r2SCANh predicts that CaUHf$_{22}$O$_{24}$N$_{16}$ in #1 has a volume per atom of 14.1 Å³ per atom.
r2SCAN+rVV10 gives Sb$_4$Si$_3$O$_{12}$ in #220 a theoretical density of 4.75 g/cc, an energy relative to the most stable decomposition products of 6 meV/atom and a cohesive energy per atom of 5.36 eV atom⁻¹.